Calculated properties

Calculations on NaFeO2 in I-42d, tetragonal (element: Fe) with PBEsol+U+V yield an average Hubbard interaction ⟨U⟩ by the linear-response (LR) method of 6.11 eV, an average metal–ligand intersite Hubbard V from linear response of 1.39 eV and a d-state share of the valence band edge calculated with PBEsol+U+V of 14 %.